{"formula": "3C-silicon carbide", "sg": "F-43m", "case": "boron atom occupying a silicon lattice site neighboring a carbon vacancy (B(Si)–V(C)), 3C polytype, charge +1, C3v symmetry", "xc": "HSE06 at r²SCAN's lattice", "mean distance from B to 3 C neighbours (for the defect's B) [Å]": 1.637}